## ordered Ge0.5Si4.5C (space group Pm), Ga-for-Si substitution (site 3 of 9), 1 in 18
DFT (PBEsol) results
density of states within about 0.4 eV of the Fermi level: 0.103 states/eV per atom

## NaAlTe2 (space group Amm2), I-for-Te substitution (4-fold site), 1 in 18
PBE+D3(BJ) results
density of states within about 0.4 eV of the Fermi level: 0.365 states/eV per atom

## Co2Pd (space group P-6m2), Au-for-Pd substitution, 25% Au
DFT-LDA results
density of states within about 0.4 eV of the Fermi level: 1.088 states/eV per atom
spin polarisation near the Fermi level: -60.44 %
net spin moment of the cell: 14.44 μB
largest spin moment on one atom: 1.870 μB

## B2 IrAl
LAK results
remark: doubtful
density of states within about 0.4 eV of the Fermi level: 0.214 states/eV per atom

## ordered HfSe0.5Te1.5 (space group P3m1)
SCAN results
density of states within about 0.4 eV of the Fermi level: 0.274 states/eV per atom

## CoNi2Si6 (space group Immm), Al substituting for Si (next to 2 Co and 2 Ni), 1 in 24
DFT (PBE) results
density of states within about 0.4 eV of the Fermi level: 0.174 states/eV per atom

## TaSiC2 (space group R3m), neutral Ta vacancy, 28-atom cell
DFT (PBEsol) results
density of states within about 0.4 eV of the Fermi level: 0.257 states/eV per atom

## AuMn (space group Pm-3m), neutral Au vacancy, 32-atom cell
DFT (PBEsol) results
density of states within about 0.4 eV of the Fermi level: 0.618 states/eV per atom
net spin moment of the cell: 0.000 μB
largest spin moment on one atom: 3.825 μB

## C40 VSi2 (space group P6422)
DFT (PBE) results
density of states within about 0.4 eV of the Fermi level: 0.473 states/eV per atom

## VAlSb (space group P3112)
DFT (PBE) results
density of states within about 0.4 eV of the Fermi level: 0.602 states/eV per atom
spin polarisation near the Fermi level: 9.22 %
largest spin moment on one atom: 0.454 μB

## Ruddlesden–Popper Sr3Ir2O7 (space group Ccce), neutral Sr vacancy (8-fold site), 48-atom cell
DFT (PBE) results
remark: doubtful
density of states within about 0.4 eV of the Fermi level: 0.583 states/eV per atom

## Sr2TiRuO6 (space group P4/mmm), Na-for-Sr substitution, 1 in 8
DFT-LDA results
density of states within about 0.4 eV of the Fermi level: 0.350 states/eV per atom

## TaNbMo2Se8, sheet
GFN1-xTB (tight binding) results
density of states within about 0.4 eV of the Fermi level: 0.568 states/eV per atom

## ordered Zr0.5Ti0.5Se2 (space group P2/m), neutral Zr-on-Ti antisite defect, 24-atom cell
rev-vdW-DF2 results
density of states within about 0.4 eV of the Fermi level: 0.235 states/eV per atom

## ordered TiSi0.5Ge0.5 (space group Pm), neutral Si vacancy (site 4 of 4), 32-atom cell
DFT (PBEsol) results
density of states within about 0.4 eV of the Fermi level: 0.671 states/eV per atom

## Ti2ZrNbSi8 (space group Cm), Sb-for-Si substitution (site 3 of 6), 1 in 32
DFT (r2SCAN) results
density of states within about 0.4 eV of the Fermi level: 0.353 states/eV per atom

## Ca2Mg3Si (space group R-3m)
DFT (PBE) results
density of states within about 0.4 eV of the Fermi level: 0.622 states/eV per atom

## Li4AgCuBi2 (space group R3m), neutral Ag-on-Cu antisite defect, 32-atom cell
DFT (r2SCAN) results
remark: doubtful
density of states within about 0.4 eV of the Fermi level: 0.054 states/eV per atom

## CaNiZnP2 (space group I-4m2)
DFT (PBEsol) results
density of states within about 0.4 eV of the Fermi level: 0.420 states/eV per atom

## TaMoS4 (space group P-6m2), neutral Ta-on-Mo antisite defect, 24-atom cell
PBE+D3(BJ) results
density of states within about 0.4 eV of the Fermi level: 0.447 states/eV per atom

## Mo6PtAl (space group Pm-3), neutral Pt-on-Al antisite defect, 32-atom cell
DFT (PBEsol) results
density of states within about 0.4 eV of the Fermi level: 0.739 states/eV per atom

## RhNi5Al6 (space group P4/mmm), Si-for-Al substitution (site 1 of 3), 8.33% Si
DFT-LDA results
density of states within about 0.4 eV of the Fermi level: 0.380 states/eV per atom

## SnGe2CSi8 (space group Cm)
DFT (PBEsol) results
density of states within about 0.4 eV of the Fermi level: 0.101 states/eV per atom

## RuNbO4 (space group Cmmm), Cl substituting for O (next to 2 Nb and 1 Ru), 1 in 16
DFT (PBEsol) results
density of states within about 0.4 eV of the Fermi level: 0.553 states/eV per atom